r2SCAN-D4//ωB97X-D3(BJ) predicts that gaseous RhF (name: rhodium monofluoride) (remark: not checked against measurements; an electronic state is unsure; a ground state's spin is unsure) has an adiabatic electron affinity of 1.43 eV.
rev-vdW-DF2//r2SCAN+rVV10 predicts that the reaction N-H* + RuCpEt(CO)2 → N-RuEt(CO)2* + CpH (RuCpEt(CO)2 = dicarbonyl(cyclopentadienyl)(ethyl)ruthenium) at a full inhibitor layer of acetic acid (bound by AcOH + NH2* → C2H3O2* + NH3; 4.3 per nm²), less one molecule per cell, on a-Si3N4 surface bearing 4.3 NH2 groups and 4.3 NH groups per nm² (supercell area of 1.16 nm²) (remark: not checked against measurements; its edge-sharing tetrahedra may be unusually reactive; one patch of a glass that a learned potential made; the slab has a lower form) has a transition-state energy (relative to the separated reactants) of 1.77 eV, an activation barrier (from the adsorbed state) of 2.50 eV, a shift of the transition-state energy by the inhibitor (inhibited less uninhibited surface, each at its best site) of 0.89 eV, a reaction energy (from the separated reactants to the adsorbed products) of 1.28 eV and a reaction energy (from the separated reactants to the separated products) of 1.51 eV.
HSE06 hybrid DFT gives a substitutional Zn impurity at the Al site (Zn_Al) in α-alumina [R-3c] (charge 0, spin 1/2, about C1 symmetry, nucleus: O with 3 Al at 1.83 to 1.94 Å and 1 Zn at 2.12 Å, 2.6 Å from the atom with the most spin) a principal ¹⁷O hyperfine value (smallest in size) of 5.98 MHz, a principal ¹⁷O hyperfine value (middle in size) of 6.25 MHz, a principal ¹⁷O hyperfine value (largest in size) of -14.2 MHz and a core-polarization part of the isotropic ¹⁷O hyperfine coupling of 5.36 MHz.
rev-vdW-DF2 predicts that BHN(CH3)2(ads) → N(CH3)2(ads) + BH(ads) on W(110) has a B-N distance in the transition state (breaking bond) of 2.31 Å, a magnitude of the transition state's imaginary frequency (rigid slab) of 274 cm-1, a net Bader charge on the adsorbate in the transition state of -0.92 e and a zero-point correction to the forward barrier of -0.09 eV.